| formula | space group | case | theory | remark | result |
|---|---|---|---|---|---|
| Hg | - | (001)-oriented slab, ca. 8 Å thick, outermost mercury exchanged for lithium | r2SCAN meta-GGA | - | density of electronic states g(E) within roughly 0.2 eV on either side of the Fermi level 0.483 states/eV per atom |
| Cr<sub>2</sub>SbBr<sub>2</sub>I | Pmm2 | 2D slab, thickness 1 layer | r2SCAN meta-GGA | doubtful | density of electronic states g(E) within roughly 0.2 eV on either side of the Fermi level 0.426 states/eV per atom |
| rock-salt ZrN (110) surface | - | 9.6 Å thick layer | DFT (PBEsol) | - | density of electronic states g(E) within roughly 0.2 eV on either side of the Fermi level 0.347 states/eV per atom |
| WVN<sub>2</sub> (100) surface | Imm2 | 9.8 Å thick layer | vdW-DF-C09 | - | density of electronic states g(E) within roughly 0.2 eV on either side of the Fermi level 0.467 states/eV per atom |
| Cu<sub>3</sub>Sb | - | (100)-oriented slab, thickness ≈ 9 Å | DFT (PBE) | - | density of electronic states g(E) within roughly 0.2 eV on either side of the Fermi level 0.262 states/eV per atom |
| D022 Al<sub>3</sub>Nb (100) surface | - | 3.8 Å thick layer | optB88-vdW | - | density of electronic states g(E) within roughly 0.2 eV on either side of the Fermi level 1.010 states/eV per atom |
| VTiCN | P4/mmm | - | r2SCAN meta-GGA | - | density of electronic states g(E) within roughly 0.2 eV on either side of the Fermi level 0.521 states/eV per atom; Fermi velocity averaged over the Fermi surface 4.843 10⁵ m/s |
| VTaC2 | P4/mmm | (110) surface, 6.5 Å film | r2SCAN meta-GGA | - | density of electronic states g(E) within roughly 0.2 eV on either side of the Fermi level 0.628 states/eV per atom |